HSE06 hybrid DFT predicts that C at the O position adjacent to Y at the Zr position (C_O–Y_Zr) in m-zirconia (most stable geometry for each charge state) (remark: the supercell may bias an open shell's anisotropy; not checked against measurements) has a transition level above the valence band top at a hydrostatic volume change of -1.5% (+3/+2) of 2.831 eV, a transition level above the valence band top at -2% biaxial strain in the (001) plane (+3/+2) of 3.264 eV, a transition level above the valence band top at +2% biaxial strain in the (001) plane (+3/+2) of 2.931 eV, a transition level above the valence band top at -1% strain under uniaxial stress along [100] (+3/+2) of 2.970 eV and a transition level above the valence band top at +1% strain under uniaxial stress along [100] (+3/+2) of 3.077 eV.

HSE06 hybrid DFT predicts that N at the O position adjacent to Na in an interstitial position (N_O–Na_i) in α-quartz silica (space group P3221) (most stable geometry for each charge state) (remark: the supercell may bias an open shell's anisotropy; not checked against measurements) has a transition level above the valence band top at a hydrostatic volume change of -1.5% (+1/0) of 2.549 eV, a transition level above the valence band top at a hydrostatic volume change of +1.5% (+1/0) of 2.513 eV, a transition level above the valence band top at -2% biaxial strain in the (001) plane (+1/0) of 2.586 eV, a transition level above the valence band top at +2% biaxial strain in the (001) plane (+1/0) of 2.454 eV, a transition level above the valence band top at -1% strain under uniaxial stress along [100] in the most favourable orientation (+1/0) of 2.542 eV and a transition level above the valence band top at +1% strain under uniaxial stress along [100] in the most favourable orientation (+1/0) of 2.506 eV.

HSE06 hybrid DFT predicts that Nb at the Hf position (Nb_Hf) in monoclinic hafnium oxide (space group P21/c) (most stable geometry for each charge state) (remark: the supercell may bias an open shell's anisotropy; not checked against measurements) has a transition level above the valence band top at a hydrostatic volume change of -1.5% (+1/0) of 3.805 eV, a transition level above the valence band top at a hydrostatic volume change of +1.5% (+1/0) of 3.715 eV, a transition level above the valence band top at -2% biaxial strain in the (001) plane (+1/0) of 3.915 eV, a transition level above the valence band top at +2% biaxial strain in the (001) plane (+1/0) of 3.648 eV, a transition level above the valence band top at -1% strain under uniaxial stress along [100] (+1/0) of 3.800 eV and a transition level above the valence band top at +1% strain under uniaxial stress along [100] (+1/0) of 3.697 eV.

HSE06 hybrid DFT gives Ge at the La position adjacent to N at the O position (Ge_La–N_O) in hexagonal lanthanum oxide (most stable geometry for each charge state) (remark: the supercell may bias an open shell's anisotropy; not checked against measurements) a transition level above the valence band top at a hydrostatic volume change of -1.5% (+3/+2) of 1.688 eV, a transition level above the valence band top at a hydrostatic volume change of +1.5% (+3/+2) of 1.820 eV, a transition level above the valence band top at -2% biaxial strain in the (001) plane (+3/+2) of 1.591 eV, a transition level above the valence band top at +2% biaxial strain in the (001) plane (+3/+2) of 1.805 eV, a transition level above the valence band top at -1% strain under uniaxial stress along [100] in the most favourable orientation (+3/+2) of 1.709 eV and a transition level above the valence band top at +1% strain under uniaxial stress along [100] in the most favourable orientation (+3/+2) of 1.743 eV.